1. A15 Mo3Al (Pm-3n), (221) surface: PBEsol surface formation energy 3.34 J/m^2
2. Sr₂WMoO₈ (#82): r2SCAN volume 14.7 Å³/atom
3. VSbO₅ (#13): r2SCAN+rVV10 decomposition energy ΔE_d (compound minus competing phases) 19 meV per atom
4. Y₂CSe (#194): r2SCAN mass density 5.49 g/cc, decomposition energy ΔE_d (compound minus competing phases) 12 meV per atom, cohesive energy 5.99 eV per atom
5. Zn₄Ga₇O₄N₇HF (#31), (010) facet: r2SCAN+rVV10 depth of the valence band maximum below the vacuum level in semilocal DFT 8.90 eV, electron affinity χ from a semilocal functional 7.32 eV
6. HfNb₂O₆ (#136), (101) facet: r2SCAN surface formation energy 1.13 J/m^2
7. Cs₇BaSiAs₇S₁₆ (#1): HSE06 calculated band gap E_g 2.10 eV
8. ScMg₂ (#164): r2SCAN volume 23.6 Å³/atom